Q: What does HSE06 + spin-orbit coupling give for the AlP₀.₀₆₂₅As₀.₉₃₇₅–Ge heterointerface on a (110) Ge substrate (remark: this method failed a lab check: barrier for electrons)?
A: The ΔEc (Ge relative to AlP0.0625As0.9375) is 0.025 eV.

Task: estimate the a dielectric-dependent hybrid + spin-orbit coupling result for the Bi₀.₅La₀.₅ScO₃–SrSn₀.₇₅Zr₀.₂₅O₃ heterointerface on a (001) BaSnO₃ substrate (remark: this method failed a lab check: barrier for electrons).
Answer: ΔEc (SrSn0.75Zr0.25O3 relative to Bi0.5La0.5ScO3) 0.071 eV

Task: estimate the HSE06 + spin-orbit coupling result for the Al₀.₄₃₇₅In₀.₅₆₂₅As–In₀.₆₂₅Ga₀.₃₇₅As₀.₄₃₇₅P₀.₅₆₂₅ heterointerface on a (110) InP substrate.
Answer: ΔEc (In0.625Ga0.375As0.4375P0.5625 relative to Al0.4375In0.5625As) -0.297 eV, ΔEv (Al0.4375In0.5625As relative to In0.625Ga0.375As0.4375P0.5625) -0.033 eV, theoretical bandgap of Al0.4375In0.5625As 1.299 eV and theoretical bandgap of In₀.₆₂₅Ga₀.₃₇₅As₀.₄₃₇₅P₀.₅₆₂₅ 0.969 eV

Task: estimate the HSE06 + spin-orbit coupling result for the InP₀.₅As₀.₅–Ga₀.₁₂₅In₀.₈₇₅As heterointerface on a (001) InP substrate.
Answer: ΔEc (Ga0.125In0.875As relative to InP0.5As0.5) -0.229 eV, ΔEv (InP0.5As0.5 relative to Ga0.125In0.875As) -0.236 eV, theoretical bandgap of InP0.5As0.5 0.834 eV and theoretical bandgap of Ga0.125In0.875As 0.369 eV

Task: estimate the a dielectric-dependent hybrid + spin-orbit coupling result for the Ca0.5Sr0.5SnO3–SrTi0.5Sn0.5O3 heterointerface on a (001) SrTi0.5Sn0.5O3 substrate (remark: this method failed a lab check: barrier for electrons).
Answer: ΔEc (SrTi0.5Sn0.5O3 relative to Ca0.5Sr0.5SnO3) 0.936 eV

Q: What does HSE06 + spin-orbit coupling give for the Ga0.625Al0.375P–GaP heterointerface on a (001) Ga0.625Al0.375P substrate?
A: The ΔEc (GaP relative to Ga0.625Al0.375P) is 0.187 eV, the ΔEv (Ga0.625Al0.375P relative to GaP) is -0.233 eV, the theoretical bandgap of Ga0.625Al0.375P is 2.235 eV and the theoretical bandgap of GaP is 2.190 eV.

Task: estimate the HSE06 + spin-orbit coupling result for In0.6875Al0.3125As0.75Sb0.25/InAs on InAs(001).
Answer: ΔEc (InAs relative to In₀.₆₈₇₅Al₀.₃₁₂₅As₀.₇₅Sb₀.₂₅) -0.453 eV, ΔEv (In₀.₆₈₇₅Al₀.₃₁₂₅As₀.₇₅Sb₀.₂₅ relative to InAs) 0.113 eV, theoretical bandgap of In₀.₆₈₇₅Al₀.₃₁₂₅As₀.₇₅Sb₀.₂₅ 0.640 eV and theoretical bandgap of InAs 0.300 eV

Task: estimate the HSE06 + spin-orbit coupling result for Si0.40625Ge0.59375/Si0.0625Ge0.9375 on Ge(001).
Answer: ΔEc (Si₀.₀₆₂₅Ge₀.₉₃₇₅ relative to Si₀.₄₀₆₂₅Ge₀.₅₉₃₇₅) 0.248 eV, ΔEv (Si₀.₄₀₆₂₅Ge₀.₅₉₃₇₅ relative to Si₀.₀₆₂₅Ge₀.₉₃₇₅) -0.198 eV, theoretical bandgap of Si₀.₄₀₆₂₅Ge₀.₅₉₃₇₅ 0.710 eV and theoretical bandgap of Si₀.₀₆₂₅Ge₀.₉₃₇₅ 0.760 eV

Task: estimate the HSE06 + spin-orbit coupling result for Ge/In0.25Ga0.75As on Ge(110) (remark: this method failed a lab check: barrier for electrons).
Answer: ΔEc (In₀.₂₅Ga₀.₇₅As relative to Ge) -0.169 eV

Q: What does HSE06 + spin-orbit coupling give for the In₀.₆₂₅Al₀.₃₇₅As₀.₆₈₇₅P₀.₃₁₂₅–In₀.₃₇₅Ga₀.₆₂₅As₀.₉₃₇₅P₀.₀₆₂₅ heterointerface on a (001) InP substrate?
A: The ΔEc (In₀.₃₇₅Ga₀.₆₂₅As₀.₉₃₇₅P₀.₀₆₂₅ relative to In₀.₆₂₅Al₀.₃₇₅As₀.₆₈₇₅P₀.₃₁₂₅) is -0.423 eV, the ΔEv (In₀.₆₂₅Al₀.₃₇₅As₀.₆₈₇₅P₀.₃₁₂₅ relative to In₀.₃₇₅Ga₀.₆₂₅As₀.₉₃₇₅P₀.₀₆₂₅) is -0.338 eV, the theoretical bandgap of In₀.₆₂₅Al₀.₃₇₅As₀.₆₈₇₅P₀.₃₁₂₅ is 1.405 eV and the theoretical bandgap of In₀.₃₇₅Ga₀.₆₂₅As₀.₉₃₇₅P₀.₀₆₂₅ is 0.644 eV.

Task: estimate the a dielectric-dependent hybrid + spin-orbit coupling result for the KTaO₃–LaSc₀.₅Ga₀.₅O₃ heterointerface on a (001) SrHf₀.₅Ti₀.₅O₃ substrate (remark: this method failed a lab check: barrier for electrons).
Answer: ΔEc (LaSc0.5Ga0.5O3 relative to KTaO3) 2.825 eV

Task: estimate the HSE06 + spin-orbit coupling result for Zn0.0625Cd0.3125Mg0.625S/Zn0.625Cd0.375S0.8125Se0.1875 on ZnSe(001).
Answer: ΔEc (Zn₀.₆₂₅Cd₀.₃₇₅S₀.₈₁₂₅Se₀.₁₈₇₅ relative to Zn₀.₀₆₂₅Cd₀.₃₁₂₅Mg₀.₆₂₅S) -0.350 eV, ΔEv (Zn₀.₀₆₂₅Cd₀.₃₁₂₅Mg₀.₆₂₅S relative to Zn₀.₆₂₅Cd₀.₃₇₅S₀.₈₁₂₅Se₀.₁₈₇₅) -0.648 eV, theoretical bandgap of Zn₀.₀₆₂₅Cd₀.₃₁₂₅Mg₀.₆₂₅S 3.470 eV and theoretical bandgap of Zn₀.₆₂₅Cd₀.₃₇₅S₀.₈₁₂₅Se₀.₁₈₇₅ 2.472 eV

Q: What does HSE06 + spin-orbit coupling give for the Ga₀.₇₅In₀.₂₅P–AlP₀.₉₃₇₅As₀.₀₆₂₅ heterointerface on a (001) GaP substrate?
A: The ΔEc (AlP0.9375As0.0625 relative to Ga0.75In0.25P) is -0.527 eV, the ΔEv (Ga0.75In0.25P relative to AlP0.9375As0.0625) is 0.640 eV, the theoretical bandgap of Ga0.75In0.25P is 2.022 eV and the theoretical bandgap of AlP0.9375As0.0625 is 2.135 eV.

Task: estimate the HSE06 + spin-orbit coupling result for the CdSe₀.₆₂₅S₀.₃₇₅–Cd₀.₁₈₇₅Mg₀.₈₁₂₅Se₀.₇₅Te₀.₂₅ heterointerface on a (001) GaSb substrate.
Answer: ΔEc (Cd0.1875Mg0.8125Se0.75Te0.25 relative to CdSe0.625S0.375) 1.017 eV, ΔEv (CdSe0.625S0.375 relative to Cd0.1875Mg0.8125Se0.75Te0.25) -0.007 eV, theoretical bandgap of CdSe0.625S0.375 1.541 eV and theoretical bandgap of Cd₀.₁₈₇₅Mg₀.₈₁₂₅Se₀.₇₅Te₀.₂₅ 2.551 eV

Q: What does HSE06 + spin-orbit coupling give for the Si–Ge0.125Si0.875 heterointerface on a (001) Ge0.125Si0.875 substrate?
A: The ΔEc (Ge0.125Si0.875 relative to Si) is 0.100 eV, the ΔEv (Si relative to Ge0.125Si0.875) is -0.076 eV, the theoretical bandgap of Si is 1.047 eV and the theoretical bandgap of Ge0.125Si0.875 is 1.071 eV.

Task: estimate the HSE06 + spin-orbit coupling result for the Ga₀.₁₂₅In₀.₈₇₅P–Al₀.₁₈₇₅In₀.₈₁₂₅P heterointerface on a (001) InP substrate.
Answer: ΔEc (Al0.1875In0.8125P relative to Ga0.125In0.875P) 0.244 eV, ΔEv (Ga0.125In0.875P relative to Al0.1875In0.8125P) 0.087 eV, theoretical bandgap of Ga0.125In0.875P 1.345 eV and theoretical bandgap of Al0.1875In0.8125P 1.676 eV